formula & theory & d$_{min}$(adatom–Ag) at the saddle point of the lowest-energy hopping path [Å] & z$_{TS}$ − z$_{top}$(clean) for the lowest-barrier hop [Å] & net Bader charge at the saddle point of the lowest-energy hopping path [e] & adatom local spin magnetic moment, magnitude, by Hirshfeld analysis at the saddle of the minimum-barrier hop [μ_B] \\
\hline
Gd/Ag(111) (single adatom) & r²SCAN+rVV10 & 2.78 & 2.17 & 1.23 & 7.76 \\